Within vdW-DF3-opt2, SiAsS in P-1, triclinic is found to have a magnetization M of 0.0 μB per atom. Within r2SCAN meta-GGA, Ba2IrN2(211) surface in I4/mmm, tetragonal is found to have a surface energy γ of 0.6 J/m^2. ZrTiAs in I4/mmm, tetragonal was studied in r2SCAN meta-GGA, where its magnetization M equals 0.0 μB per atom. TlCu2TaS4 in Ama2, orthorhombic was studied in r²SCANh, where its calculated min. direct gap equals 2.69 eV, its ρ equals 5.60 g/cm³ and its signed distance to the hull of all other phases (positive above) equals 1 meV per atom.